DFT results

According to transition-state theory on ωB97M-V//r2SCAN+rVV10, the reaction O-H* + Cu(dmap)2 → O-Cu(dmap)* + Hdmap (Cu(dmap)2 = bis(1-dimethylamino-2-propoxo)copper) on amorphous SiO2 with 4.1 OH/nm² (1.45 nm² cell, gas at 10 Pa) (remark: r2SCAN+rVV10 missed its lab check on sticking probabilities; no saddle was found; one patch of a glass that a learned potential made; the slab has a lower form) has a base-10 logarithm of the reactive sticking coefficient, 250 °C of 0.0.
At the transition-state theory on HSE06-D3(BJ)//r2SCAN+rVV10 level, the reaction O-H* + Hf(NMe2)4 → O-Hf(NMe2)3* + HNMe2 (Hf(NMe2)4 = tetrakis(dimethylamido)hafnium) at a full inhibitor layer of 1-hexyne (bound by BuCCH + OH* → C6H9* + H2O; 5.0 per nm²), less one molecule per cell, on amorphous HfO2 with 6.7 OH/nm² (1.19 nm² cell, gas at 10 Pa) (remark: not checked against measurements; a surface atom is drawn up, over an unknown barrier; an unconfirmed saddle; one patch of a glass that a learned potential made; with estimated vibrations) shows an Arrhenius activation energy for reaction from the adsorbed state (250 °C) of 1.75 eV, a log10 of the forward rate constant from the adsorbed state (s⁻¹) at 250 °C of -7.0, a log10 of the reverse rate constant in s⁻¹ at 250 °C of 7.5 and a base-10 logarithm of the reactive sticking coefficient, 250 °C of -19.1.
At the r2SCAN+rVV10 level, the reaction C5H13O3Si* + H2O → C5H14O3Si + OH* at a full inhibitor layer of trimethoxy(propyl)silane (bound by Si(nPr)(OMe)3 + H* → SiC5H13O2* + CH4O; 1.8 per nm²) on TiN(111), with a full layer of O in the places of the next N, and H on one O in three (1.62 nm² cell) shows a d_TS(H–O) of the bond formed in the reaction of 1.28 angstrom, a d_TS(O–H) of the bond cleaved in the reaction of 1.07 angstrom, an O-Ti interatomic distance at the TS geometry (min. of 3 bonds broken in the reaction) of 2.11 angstrom, a longest of the 3 scissile O–Ti bond lengths in the TS geometry of 3.46 angstrom, a lower limit of the transition-state imaginary frequency of 131 cm-1 and a ΔE_ZPE of the transition state with respect to the isolated reactants of 0.04 eV.
At the transition-state theory on rev-vdW-DF2//r2SCAN+rVV10 level, the reaction [C4H9S]* + Hf(NMe2)4 → NMe2* + [C4H9S]Hf(NMe2)3 (Hf(NMe2)4 = tetrakis(dimethylamido)hafnium) at a full inhibitor layer of butanethiol (bound by BuSH → C4H9S* + ½ H2; 5.3 per nm²), less one molecule per cell, on O-precovered W(110) (θ = 0.5 ML, threefold hollows, 2×1 structure) (1.70 nm² cell, gas at 10 Pa) (remark: not checked against measurements; from a constrained structure, not a true saddle; the final products' energy is unknown; the reference layer relaxed to a lower form; with estimated vibrations) shows a log10 of net reaction events per site per second at 150 °C, disregarding competing reactions of -42.7, a log10 of net reaction events per site per second at 250 °C, disregarding competing reactions of -35.9 and a log10 of net reaction events per site per second at 350 °C, disregarding competing reactions of -31.2.
At the optB88-vdW//r2SCAN+rVV10 level, the reaction Ru(tmm)(CO)3 → Ru(tmm)(CO)2* + CO* (Ru(tmm)(CO)3 = tricarbonyl(trimethylenemethane)ruthenium) at a full inhibitor layer of pinacolborane (bound by HBpin → BC6H12O2* + ½ H2; 2.5 per nm²), less one molecule per cell, on bare Ru(0001) (1.57 nm² cell) (remark: not checked against measurements) shows a reaction energy from the separated reactants to the adsorbed products of -3.56 eV.
At the optB88-vdW//r2SCAN+rVV10 level, tricarbonyl(trimethylenemethane)ruthenium adsorbed on a full inhibitor layer of 1,2,4-triazole (bound by triazole → C2H2N3* + ½ H2; 5.4 per nm²), less one molecule per cell, on pristine Cu(111) (1.48 nm² cell) (remark: not checked against measurements; the inhibitors move aside, over an unknown barrier) shows an adsorption energy for molecular (undissociated) adsorption, negative if favorable of -0.72 eV.